Simulation summary

We ran scalar-relativistic r2SCAN on a neutral P atom interacting with a neutral Ti atom in vacuum (state: lowest found, energy reference: free atoms) (remark: not checked against measurements; r2SCAN's free Ti atom has a configuration that isn't the lowest in CCSD(T)) and found that its energy relative to the separated atoms at R = 0.8 Å is 183.7 eV, its energy relative to the separated atoms at R = 0.9 Å is 113.5 eV, its energy relative to the separated atoms at R = 1 Å is 69.38 eV, its energy relative to the separated atoms at R = 1.1 Å is 43.03 eV, its energy relative to the separated atoms at R = 1.2 Å is 27.24 eV and its energy relative to the separated atoms at R = 1.3 Å is 16.80 eV.

When a neutral S atom interacting with a neutral Se atom in vacuum (state: lowest found, energy reference: free atoms) is calculated with scalar-relativistic Hartree-Fock (remark: not checked against measurements), the energy relative to the separated atoms at R = 0.2 Å is 10208.5 eV, the energy relative to the separated atoms at R = 0.25 Å is 6299.1 eV, the energy relative to the separated atoms at R = 0.3 Å is 4079.0 eV, the energy relative to the separated atoms at R = 0.35 Å is 2777.9 eV, the energy relative to the separated atoms at R = 0.4 Å is 1981.9 eV and the energy relative to the separated atoms at R = 0.45 Å is 1466.8 eV.

We ran scalar-relativistic r2SCAN on a neutral Se atom interacting with a neutral Sr atom in vacuum (state: lowest found, energy reference: free atoms) (remark: not checked against measurements) and found that its energy relative to the separated atoms at R = 0.7 Å is 639.5 eV, its energy relative to the separated atoms at R = 0.8 Å is 391.5 eV, its energy relative to the separated atoms at R = 0.9 Å is 253.2 eV, its energy relative to the separated atoms at R = 1 Å is 168.6 eV, its energy relative to the separated atoms at R = 1.1 Å is 113.3 eV and its energy relative to the separated atoms at R = 1.2 Å is 76.19 eV.

We ran scalar-relativistic r2SCAN on a neutral N atom interacting with a neutral Sr atom in vacuum (state: lowest found, energy reference: free atoms) (remark: not checked against measurements) and found that its energy relative to the separated atoms at R = 0.45 Å is 780.3 eV, its energy relative to the separated atoms at R = 0.5 Å is 580.3 eV, its energy relative to the separated atoms at R = 0.6 Å is 339.7 eV, its energy relative to the separated atoms at R = 0.7 Å is 203.8 eV, its energy relative to the separated atoms at R = 0.8 Å is 120.9 eV and its energy relative to the separated atoms at R = 0.9 Å is 71.09 eV.

When a neutral Ca atom interacting with a neutral Os atom in vacuum (state: lowest found, energy reference: free atoms) is calculated with scalar-relativistic MP2 (remark: not checked against measurements; lacks spin-orbit coupling, which matters here; far from CCSD(T), as second order isn't enough), the energy relative to the separated atoms at R = 1.4 Å is 18.14 eV, the energy relative to the separated atoms at R = 1.5 Å is 10.11 eV and the energy relative to the separated atoms at R = 1.6 Å is 5.344 eV.

When a neutral Cu atom interacting with a neutral Cd atom in vacuum (state: lowest found, energy reference: free atoms) is calculated with scalar-relativistic CCSD(T) (remark: not checked against measurements), the energy relative to the separated atoms at R = 2.4 Å is -0.410 eV.

We ran scalar-relativistic PBE0 on a neutral Ne atom interacting with a neutral Zr atom in vacuum (state: lowest found, energy reference: free atoms) (remark: not checked against measurements) and found that its energy relative to the separated atoms at R = 1.1 Å is 44.11 eV, its energy relative to the separated atoms at R = 1.2 Å is 29.43 eV, its energy relative to the separated atoms at R = 1.3 Å is 19.50 eV, its energy relative to the separated atoms at R = 1.4 Å is 12.84 eV, its energy relative to the separated atoms at R = 1.5 Å is 8.457 eV and its energy relative to the separated atoms at R = 1.6 Å is 5.618 eV.

We ran scalar-relativistic ωB97M-V on a neutral Ti atom interacting with a neutral Ru atom in vacuum (state: lowest found, energy reference: free atoms) (remark: not checked against measurements) and found that its energy relative to the separated atoms at R = 1.2 Å is 30.29 eV, its energy relative to the separated atoms at R = 1.3 Å is 14.94 eV, its energy relative to the separated atoms at R = 1.4 Å is 5.824 eV, its energy relative to the separated atoms at R = 1.5 Å is 0.670 eV and its energy relative to the separated atoms at R = 1.6 Å is -2.017 eV.

We ran scalar-relativistic r2SCAN on a neutral Mn atom interacting with a neutral Pb atom in vacuum (state: lowest found, energy reference: free atoms) (remark: not checked against measurements; lacks spin-orbit coupling, which matters here) and found that its energy relative to the separated atoms at R = 1 Å is 191.3 eV, its energy relative to the separated atoms at R = 1.1 Å is 126.2 eV, its energy relative to the separated atoms at R = 1.2 Å is 84.28 eV, its energy relative to the separated atoms at R = 1.3 Å is 56.00 eV, its energy relative to the separated atoms at R = 1.4 Å is 36.97 eV and its energy relative to the separated atoms at R = 1.5 Å is 24.30 eV.

We ran scalar-relativistic r2SCAN on an isolated pair of neutral Li and Hg atoms (lowest electronic state found, relative to the separate atoms) (remark: not checked against measurements) and found that its energy relative to the separated atoms at R = 0.125 Å is 9863.6 eV, its energy relative to the separated atoms at R = 0.15 Å is 7000.0 eV, its energy relative to the separated atoms at R = 0.2 Å is 3879.9 eV, its energy relative to the separated atoms at R = 0.25 Å is 2389.9 eV, its energy relative to the separated atoms at R = 0.3 Å is 1580.2 eV and its energy relative to the separated atoms at R = 0.35 Å is 1086.4 eV.

We ran scalar-relativistic r2SCAN on a neutral K atom interacting with a neutral Sb atom in vacuum (state: lowest found, energy reference: free atoms) (remark: not checked against measurements) and found that its energy relative to the separated atoms at R = 2 Å is 4.361 eV, its energy relative to the separated atoms at R = 2.2 Å is 2.282 eV, its energy relative to the separated atoms at R = 2.4 Å is 0.664 eV, its energy relative to the separated atoms at R = 2.6 Å is -0.246 eV and its energy relative to the separated atoms at R = 2.8 Å is -0.760 eV.

When an isolated pair of neutral La and Hf atoms (lowest electronic state found, relative to the separate atoms) is calculated with scalar-relativistic MP2 (remark: not checked against measurements; lacks spin-orbit coupling, which matters here), the energy relative to the separated atoms at R = 2 Å is 0.843 eV, the energy relative to the separated atoms at R = 2.2 Å is -1.963 eV and the energy relative to the separated atoms at R = 2.4 Å is -2.776 eV.

We ran scalar-relativistic Hartree-Fock on an isolated pair of neutral Sc and Ta atoms (lowest electronic state found, relative to the separate atoms) (remark: not checked against measurements) and found that its energy relative to the separated atoms at R = 0.7 Å is 627.7 eV, its energy relative to the separated atoms at R = 0.8 Å is 372.5 eV and its energy relative to the separated atoms at R = 0.9 Å is 227.7 eV.

We ran scalar-relativistic MP2 on a neutral Cr atom interacting with a neutral Mo atom in vacuum (state: lowest found, energy reference: free atoms) (remark: not checked against measurements; far from CCSD(T), as second order isn't enough) and found that its energy relative to the separated atoms at R = 1.8 Å is 0.504 eV.

When a neutral Ca atom interacting with a neutral Tc atom in vacuum (state: lowest found, energy reference: free atoms) is calculated with scalar-relativistic MP2 (remark: not checked against measurements; far from CCSD(T), as second order isn't enough), the energy relative to the separated atoms at R = 1.4 Å is 16.52 eV, the energy relative to the separated atoms at R = 1.5 Å is 9.457 eV and the energy relative to the separated atoms at R = 1.6 Å is 5.269 eV.

We ran scalar-relativistic r2SCAN on a neutral Sc atom interacting with a neutral Cr atom in vacuum (state: lowest found, energy reference: free atoms) (remark: not checked against measurements) and found that its energy relative to the separated atoms at R = 0.2 Å is 9545.6 eV, its energy relative to the separated atoms at R = 0.25 Å is 5955.1 eV, its energy relative to the separated atoms at R = 0.3 Å is 3860.8 eV, its energy relative to the separated atoms at R = 0.35 Å is 2584.8 eV, its energy relative to the separated atoms at R = 0.4 Å is 1797.0 eV and its energy relative to the separated atoms at R = 0.45 Å is 1297.5 eV.

We ran scalar-relativistic Hartree-Fock on a neutral Mn atom interacting with a neutral Zn atom in vacuum (state: lowest found, energy reference: free atoms) (remark: not checked against measurements) and found that its energy relative to the separated atoms at R = 2 Å is 3.135 eV, its energy relative to the separated atoms at R = 2.2 Å is 1.904 eV, its energy relative to the separated atoms at R = 2.4 Å is 1.193 eV, its energy relative to the separated atoms at R = 2.6 Å is 0.723 eV and its energy relative to the separated atoms at R = 2.8 Å is 0.466 eV.

We ran scalar-relativistic CCSD(T) on a neutral Ar atom interacting with a neutral Tl atom in vacuum (state: lowest found, energy reference: free atoms) (remark: not checked against measurements) and found that its energy relative to the separated atoms at R = 0.45 Å is 2819.4 eV, its energy relative to the separated atoms at R = 0.5 Å is 2057.3 eV, its energy relative to the separated atoms at R = 0.6 Å is 1173.7 eV, its energy relative to the separated atoms at R = 0.7 Å is 697.3 eV, its energy relative to the separated atoms at R = 0.8 Å is 422.9 eV and its energy relative to the separated atoms at R = 0.9 Å is 265.8 eV.

When an isolated pair of neutral Ba and Tl atoms (lowest electronic state found, relative to the separate atoms) is calculated with scalar-relativistic r2SCAN (remark: not checked against measurements), the energy relative to the separated atoms at R = 0.4 Å is 9419.5 eV, the energy relative to the separated atoms at R = 0.45 Å is 6620.5 eV, the energy relative to the separated atoms at R = 0.5 Å is 4811.4 eV, the energy relative to the separated atoms at R = 0.6 Å is 2676.0 eV, the energy relative to the separated atoms at R = 0.7 Å is 1554.8 eV and the energy relative to the separated atoms at R = 0.8 Å is 952.2 eV.

When an isolated pair of neutral Na and Cs atoms (lowest electronic state found, relative to the separate atoms) is calculated with scalar-relativistic PBE0 (remark: not checked against measurements), the energy relative to the separated atoms at R = 1.2 Å is 52.87 eV, the energy relative to the separated atoms at R = 1.3 Å is 38.31 eV, the energy relative to the separated atoms at R = 1.4 Å is 28.04 eV, the energy relative to the separated atoms at R = 1.5 Å is 20.54 eV, the energy relative to the separated atoms at R = 1.6 Å is 15.02 eV and the energy relative to the separated atoms at R = 1.8 Å is 8.001 eV.

We ran scalar-relativistic Hartree-Fock on a neutral Ga atom interacting with a neutral Sb atom in vacuum (state: lowest found, energy reference: free atoms) (remark: not checked against measurements) and found that its energy relative to the separated atoms at R = 0.7 Å is 757.0 eV, its energy relative to the separated atoms at R = 0.8 Å is 467.1 eV, its energy relative to the separated atoms at R = 0.9 Å is 285.8 eV, its energy relative to the separated atoms at R = 1 Å is 175.4 eV, its energy relative to the separated atoms at R = 1.1 Å is 109.6 eV and its energy relative to the separated atoms at R = 1.2 Å is 70.21 eV.

When a neutral I atom interacting with a neutral Ir atom in vacuum (state: lowest found, energy reference: free atoms) is calculated with scalar-relativistic LDA (remark: not checked against measurements), the energy relative to the separated atoms at R = 0.4 Å is 8684.0 eV, the energy relative to the separated atoms at R = 0.45 Å is 6035.3 eV, the energy relative to the separated atoms at R = 0.5 Å is 4344.9 eV, the energy relative to the separated atoms at R = 0.6 Å is 2417.2 eV, the energy relative to the separated atoms at R = 0.7 Å is 1391.3 eV and the energy relative to the separated atoms at R = 0.8 Å is 823.5 eV.

We ran scalar-relativistic r2SCAN on a neutral Sc atom interacting with a neutral Tl atom in vacuum (state: lowest found, energy reference: free atoms) (remark: not checked against measurements; lacks spin-orbit coupling, which matters here) and found that its energy relative to the separated atoms at R = 1 Å is 181.5 eV, its energy relative to the separated atoms at R = 1.1 Å is 120.4 eV, its energy relative to the separated atoms at R = 1.2 Å is 81.16 eV, its energy relative to the separated atoms at R = 1.3 Å is 55.21 eV, its energy relative to the separated atoms at R = 1.4 Å is 37.70 eV and its energy relative to the separated atoms at R = 1.5 Å is 25.80 eV.

We ran scalar-relativistic ωB97M-V on a neutral Y atom interacting with a neutral Mo atom in vacuum (state: lowest found, energy reference: free atoms) (remark: not checked against measurements) and found that its energy relative to the separated atoms at R = 1.3 Å is 46.17 eV, its energy relative to the separated atoms at R = 1.4 Å is 27.89 eV, its energy relative to the separated atoms at R = 1.5 Å is 16.26 eV, its energy relative to the separated atoms at R = 1.6 Å is 8.982 eV, its energy relative to the separated atoms at R = 1.8 Å is 2.007 eV and its energy relative to the separated atoms at R = 2 Å is -0.435 eV.